Calculations on a (001)-oriented film of Na₂TiO₃ (about 8 Å thick) with hybrid DFT (HSE06) yield a calculated bandgap energy of 4.8 eV.
With DFT (PBEsol), we obtain for a (112̄0)-oriented surface of InGaZnO₄ in R3m (6.6 Å film) an ionization potential of 6.4 eV.